- polar orthorhombic (Pca21) HfO2 with Al on 12.5% of the cation sites and Mo on 6.25% of the cation sites, stress-free, one quasi-random Hf26Al4Mo2O64 cell: r2SCAN+rVV10 volume per cation site 32.74 Å³, average polar anion displacement relative to the fluorite structure 0.192 Å